DFT results

According to DFT-r2SCAN, a Zn atom (bonded to 4 O; 2.81 Å from the defect) at interstitial H (charge -1; as a hydroxyl; nearest metals Zn at 2.5 Å, Ga at 2.6 Å, In at 2.7 Å, Zn at 2.8 Å and Ga at 3.0 Å) in low-density a-InGaZnO₄ model with ρ = 5.53 g·cm⁻³ (remark: not checked against measurements; a learned potential made the glass; the structure isn't a minimum in HSE06; metals trap two of the electrons, and in HSE06 such forms are almost never as stable as charge +1; includes a lasting rearrangement of the glass; without the cell's charged background, about 0.2 eV higher per unit of positive charge; with the core hole its sign may differ) has a ΔEB(Zn 1s, initial state) with respect to the pristine-film Zn average of 0.23 eV and a change in the atom's initial-state Zn 1s binding energy on introducing the defect of 0.15 eV. At the rev-vdW-DF2 level, gamma-TiH (P42/mmc) shows a shortest H-H interatomic distance of 2.289 angstrom, a shortest hydrogen-titanium distance of 1.861 angstrom and a shortest Ti-Ti interatomic distance of 2.935 angstrom. At the r2SCAN+rVV10 on rev-vdW-DF2 geometries level, an ordered monolayer of the sulfonic acid C4H10O3S (R-SO3H → RSO3* + ½ H2, R = butyl) on clean Mo(110) single-crystal surface (grafting density 3.58 molecules/nm², 1 per simulation cell) (remark: not checked against measurements) shows an energy change per molecule on reaction of the gas with the uncoated surface (negative if energy is released) of -2.96 eV and a Φ_bare of 4.76 eV. At the B2GP-PLYP-D3(BJ)//ωB97X-D3(BJ) level, the gas-phase ion-pair formation e⁻ + Te(NH2)(NEtMe) → Te(NH2)⁻ + NEtMe⁺ (rearranged) + e⁻ (remark: not checked against measurements) shows a thermochemical threshold Eth(0 K) of 5.51 eV. At the PBE0-D3(BJ)//ωB97X-D3(BJ) level, the gas-phase dissociative electron attachment e⁻ + Ga(C5Me5)Me2 → GaMe2 + C5Me5⁻ (remark: not checked against measurements) shows a thermochemical threshold Eth(0 K) of 1.40 eV. At the rev-vdW-DF2 with spin-orbit coupling level, a 5-layer stack of WS2 in AbA BcB AbA BcB CbC stacking (site letters run upward through the stack, cations lowercase and anions uppercase) (remark: not checked against measurements) shows a VB edge position at Γ relative to E_vac on the upper side of -5.377 eV, a wavefunction weight on layer 1 from the bottom at the valence band edge Ev of 6 %, a wavefunction weight on layer 2 from the bottom at the valence band edge Ev of 26 %, a wavefunction weight on layer 3 from the bottom at the valence band edge Ev of 34 %, a wavefunction weight on layer 4 from the bottom at the valence band edge Ev of 27 % and a wavefunction weight on layer 5 from the bottom at the valence band edge Ev of 6 %. At the HSE06 on r2SCAN geometries level, an O atom (bonded to 3 In at 2.05 to 2.12 Å) in amorphous In-Zn oxide (In:Zn = 1:1) (defect-free, quenched sample 4) (remark: such values missed their lab check; a learned potential made the glass) shows a NQCC C_Q for ¹⁷O of 5.74 MHz. According to r2SCAN-D4//ωB97X-D3(BJ), the gas-phase ion-pair formation e⁻ + CuCl(vtms) → CuCl⁻ + SiMe3(vinyl)⁺ + e⁻ (vtms: vinyltrimethylsilane) (remark: not checked against measurements) has a thermochemical threshold Eth(0 K) of 9.43 eV. According to RPBE on r2SCAN geometries, a single interstitial Li atom in a-Ti₄₂C₁₇N₄₁ (relaxed from the largest voids, site-averaged) (remark: the same calculation in r2SCAN missed its lab check; a learned potential made the glass; other atoms move most in some hops; single hops understate the barrier to diffusion) has an Em of the easiest single hop of 0.54 eV and an insertion energy at the transition state of the easiest hop, with respect to bulk Li of -0.35 eV. At the PBEsol + Boltzmann transport with a constant mean free path level, Cs2In3 (I4/mmm) (r2SCAN structure) (remark: not checked against measurements; its Fermi surface is small, so slight doping could change this greatly; it has a gap, or nearly one, in some functional, so may be no metal) shows a transverse orbital magnetoresistance Δρ/ρ at Bλ = 100 T nm (averaged over three axes) of 8.0 %, a transverse orbital magnetoresistance Δρ/ρ at Bλ = 1000 T nm (averaged over three axes) of 270 %, an orbital magnetoresistance with field parallel to current (average of three axes, B times mean free path = 100 T nm) of 5.5 % and an orbital magnetoresistance with field parallel to current (average of three axes, B times mean free path = 1000 T nm) of 62 %. According to r2SCAN+rVV10//rev-vdW-DF2, cleavage of iodine from surface-bound SiF₃I, with SiF₃ and I both staying adsorbed, on NiSi₂(111) terminated by silicon (remark: not checked against measurements) has a ΔEr (each adsorbed species calculated separately) of -1.16 eV. According to r2SCAN on r2SCAN+rVV10 geometries, 2H-MoS₂ (P63/mmc) with 12.5% of the Mo atoms replaced by Nb (2.3×10²¹ cm⁻³) (layered bulk, neutral dopants in a periodic supercell, undoped r2SCAN+rVV10 lattice parameters, without SOC) (remark: not checked against measurements) has a theoretical host Eg without dopants of 1.030 eV. At the transition-state theory on r2SCAN on r2SCAN+rVV10 geometries level, one Kr atom in low-density a-SiO₂ (remark: not checked against measurements; the glass is a bond-switching model; may hold only below about 10^5 Pa; uncertain by an order of magnitude or more; a real film may be far more permeable) shows a decadic logarithm of the gas permeability coefficient in mol/(m s Pa), low-concentration limit, 25 °C, median of 5 model cells of -20.4. According to r2SCAN with semicore states, an O atom (bonded to 2 In and 2 Zn at 1.91 to 2.27 Å) in amorphous InGaZnO_x (In/Ga/Zn molar ratio 5/1/3) (no defects, quench #2) (remark: such values missed their lab check; a learned potential made the glass) has a NQCC C_Q for ¹⁷O of 2.04 MHz. At the ωB97X-D3(BJ) level, gaseous Co(SiCl3) (name: (trichlorosilyl)cobalt) shows a ZPE correction of 0.163 eV, a lowest harmonic vibrational frequency of 83 cm-1 and a maximum harmonic wavenumber ν̃_max of 548 cm-1. At the harmonic transition-state theory on optB88-vdW//rev-vdW-DF2 level, *CH₂ → *CH + *H on the Al/Co-terminated CoAl(110) facet (remark: the same calculation in rev-vdW-DF2 missed its lab check on barriers) shows a log10 k_fwd (s⁻¹) at 200 °C of 12.7, a log10 k_fwd (s⁻¹) at 300 °C of 12.8, a log10 k_fwd (s⁻¹) at 400 °C of 12.8 and a log10 of the reverse reaction rate per site in s⁻¹ at unit coverages and 300 °C of 6.9. At the DFT-r2SCAN level, interstitial Al in wurtzite AlN (P63mc) (charge +1, atom: N with 5 Al at 1.91 to 2.13 Å, 1.9 Å from the defect) shows a ground-state partial charge on nitrogen from Bader analysis of -2.46 e and a Δq_Bader(N) relative to the pristine bulk of -0.06 e. At the rev-vdW-DF2 level, sulfur replacing one host atom in the outermost plane of the ruthenium (101̄0) surface (remark: metastable, as the impurity lies lower away from the site) shows a height h of S above the top atoms of the bare surface of -0.21 angstrom, a distance of S from the ideal lattice position of 0.21 angstrom, a d_min(S–Ru) of 2.47 angstrom, a q_Bader(S) of -0.55 e and a maximum host-atom displacement of 0.12 angstrom. According to DFT-r2SCAN, P solute atom at an Os lattice site near the I2 SF on (0001) of hexagonal osmium (Os) (P6₃/mmc, No. 194) (remark: this method missed its lab check; the reference site may not be converged; a lower structure may be missing) has a change in fault energy per 1% of sites, estimated for a dilute random solid solution of -38.6 mJ/m². At the optB88-vdW//rev-vdW-DF2 level, *Al(C₂H₅)₂F → *Al(C₂H₅)₂ + *F on the Al/Ir-terminated IrAl(110) facet (remark: the same calculation in rev-vdW-DF2 missed its lab check) shows an Ea from the adsorbed reactant of 0.96 eV and a transition-state energy relative to the gas-phase reactant of -1.29 eV. According to PBE0-D3(BJ), gaseous Ru(CH3)Cp(CO)2 has a shortest Ru-C distance from center to ligand of 1.852 angstrom, a longest Ru-C bond length from the central atom to a ligand of 2.269 angstrom, an intrinsic atomic orbital (IAO) charge on the central Ru of 0.65 e and a central-atom Ru net charge from Bader charge analysis of 0.78 e. According to harmonic transition-state theory on rev-vdW-DF2, the reaction C2H6* → 2 CH3* on Ir(211) (remark: this method missed its lab check on barriers) has a log10 k_fwd (s⁻¹) at 200 °C of -2.0, a log10 k_fwd (s⁻¹) at 300 °C of 0.5, a log10 k_fwd (s⁻¹) at 400 °C of 2.3, a log10 of the reverse reaction rate per site in s⁻¹ at unit coverages and 300 °C of -6.8 and a log₁₀ of the surface reaction probability per collision from the gas phase at 300 °C of -10.8. At the DFT-r2SCAN level, an O atom (bonded to 1 In and 2 Zn; 3.09 Å from the defect) at an O vacancy holding two H (charge +2; as one H on metal and a hydroxyl; the missing O was bonded to 2 In and 1 Ga; nearest metals In at 2.1 Å, In at 2.4 Å, Ga at 2.4 Å, Ga at 3.2 Å and Zn at 3.5 Å) in amorphous In-Ga-Zn oxide (In:Ga:Zn = 3:1:2) (remark: such values missed their lab check; a learned potential made the glass) shows a NQCC C_Q for ¹⁷O of 3.02 MHz and an asymmetry ηQ of the quadrupole coupling tensor of 0.55. According to rev-vdW-DF2, pseudomorphic Fe/Pd(111) (remark: the same calculation in r2SCAN+rVV10 missed its lab check on wetting; a layer relaxed to another structure in this method) has a layer 2 addition energy per atom, relative to the equilibrium bulk metal of 0.14 eV and a layer 3 addition energy per atom, relative to the equilibrium bulk metal of 0.27 eV.